Simulation summary

4H-carborundum, N–N complex (N<sub>C</sub>–N<sub>i</sub>), 4H polytype, charge +1, spin 1/2, on the quasi-cubic site of C, about Cs symmetry, nucleus: C with 4 Si at 1.85 to 1.89 Å, 2.77 Å from the atom with the most spin, mean of 2 alike by HSE => isotropic ¹³C hyperfine coupling constant 16.0 MHz, axial component b of the carbon-13 hyperfine tensor (A∥ = a + 2b) 2.69 MHz, net spin within the atom's Voronoi cell 0.025 electrons, PAW-sphere s spin population of the atom 0.003 electrons, site-projected net spin of p character (PAW sphere) 0.012 electrons
carbon (Fd-3m, No. 227), As–vacancy complex (As<sub>C</sub>–V<sub>C</sub>), charge 0, spin 1/2, about C2h symmetry, nucleus: C with 4 C at 1.54 to 1.56 Å, 1.54 Å from the atom with the most spin, mean of 4 alike by DD-PBE0 on HSE06 geometries => isotropic ¹³C hyperfine coupling constant -5.37 MHz, axial component b of the carbon-13 hyperfine tensor (A∥ = a + 2b) 0.71 MHz, net spin within the atom's Voronoi cell 0.001 electrons